Simulation summary

With optB88-vdW, we obtain for HgGeSb2 (space group R-3m, No. 166) a heat of formation of 0.10 eV/atom.
Calculations on MgPb3S4 (space group C2/m, No. 12) with SevenNet-l3i5 (machine-learned potential) yield a bulk elastic modulus of 52 GPa.
Calculations on InAl4P4As (space group R3m, No. 160) (+2% uniaxial strain along [1-100], other dimensions held) with PBEsol yield an elastic strain energy of 3.787 meV atom⁻¹ and a σ_uniaxial (tensile > 0) of 2.746 GPa.
Calculations on AgAuAl2O4 (space group P-6m2, No. 187) (at 2.5 GPa) with r²SCAN yield a lowest zone-centre optic mode frequency (negative when imaginary) of 56.08 cm⁻¹, an average lattice thermal conductivity at room temperature of 41.75 W/m-K, a 300 K lattice thermal conductivity (LTC) transverse to the c axis of 47.80 W/m-K, a c-axis lattice thermal conductivity at room temperature of 29.66 W/m-K and an average lattice thermal conductivity of the isotopically pure crystal at room temperature of 42.03 W/m-K.
With LAK, we obtain for HfTi2C (space group Cmmm, No. 65) (remark: doubtful: it includes the strain energy of another functional's geometry) a heat of formation of -0.48 eV/atom.
Calculations on Mo3As (space group Pm-3n) with PBEsol yield a lowest zone-centre optic mode frequency (negative when imaginary) of 97.11 cm⁻¹, a dimensionless electron–phonon coupling λ_el-ph of 0.741 and a mean free path l_e of conduction electrons at room temperature of 3.832 nm.
Calculations on GePb5C2 (space group R3m) with PBEsol yield a heat of formation of 0.81 eV/atom.
Calculations on WRu3N4 (space group P3m1) (on the lattice of WMo3N4) with optB88-vdW yield a density of states N(E) averaged over approximately E_F ± 0.2 eV of 0.635 states/eV per atom.